Cu (copper) (space group Fm-3m), (100) cleavage through a layer of substitutional Mn on Cu sites, 1 Mn per 4 primitive in-plane unit cells (planar density 3.92 × 10¹⁴ cm⁻²), electrically neutral cell, fracture plane between layers initially 1.79 Å apart
functional: r²SCAN+rVV10 on r²SCAN geometries
remark: not checked against measurements
relaxed work of separation (both faces together): 3.97 J/m²